First-principles data

Calculations on Sr<sub>3</sub>Al<sub>2</sub>O<sub>6</sub> (I4/mmm, No. 139) ((001) in-plane biaxial strain of +0.8%) with r²SCAN yield a lattice parameter a of 3.781 Å, a cell length c of 20.13 Å, a ρ of 4.764 g cm⁻³, a nearest-neighbor distance averaged over all atoms of 2.040 Å, a smallest first-neighbour distance of oxygen of 1.791 Å and a d<sub>max</sub> from O to its first coordination shell of 1.926 Å.

Calculations on EuPtSn<sub>2</sub>Si (I4mm, No. 107) with r²SCAN (remark: without LO-TO splitting) yield an ω<sub>max</sub>(Γ) of 372 cm^-1.